According to PBE0-D3(BJ), the gas-phase reaction Cu(OAc)2 → Cu(OAc) + OAc has a reactant Cu-O distance to the leaving group of 1.962 Å, a total Wiberg-Mayer bond order to the dissociating ligand of 0.58, a Q_Bader(L), L = leaving ligand, reactant geometry of -0.60 e and a vertical electronic dissociation energy (unrelaxed fragments) of 379 kJ/mol.

According to PBE0-D3(BJ) on r²SCAN+rVV10 geometries, the reaction Si-C + HF → Si-F + H-C of one molecule with one Si-C bond in hydrogenated amorphous silicon carbide (SiC:H) with 42% H (modelled as Si40C44H60) (at one 1.9 Å bond picked for a low transition state, with the attacked Si bonded to 4 C, and the leaving C to 4 Si at angles of 86°, 121° and 122° to the bond) (remark: not checked against measurements; the glass is a bond-switching model) has an energy of the pre-reaction complex relative to the gas-phase molecule and the bare glass of -0.32 eV.

At the HSE06 on r²SCAN geometries level, an In atom (bonded to 5 O; 2.67 Å from the defect) at interstitial H (charge +1; as a hydroxyl; nearest metals Zn at 2.2 Å, In at 2.5 Å, In at 2.6 Å, Ga at 2.6 Å and In at 2.7 Å) in amorphous InGaZnO4 (remark: such values missed their lab check, which had only other elements; a learned potential made the glass) shows a ¹¹⁵In NQCC (C_Q) of -264 MHz.

At the DD-RSH-CAM level, Ir on B's site in h-BN (P63/mmc) shows a nearest-neighbour distance dNN of Ir (neighbour: N), charge -1 of 1.97 Å, an Ir off-site displacement, q = -1 of 1.29 Å, a nearest-neighbour distance dNN of Ir (neighbour: N), charge -2 of 1.97 Å, an Ir off-site displacement, q = -2 of 1.00 Å, a nearest-neighbour distance dNN of Ir (neighbour: N), charge -3 of 2.05 Å and an Ir off-site displacement, q = -3 of 1.03 Å.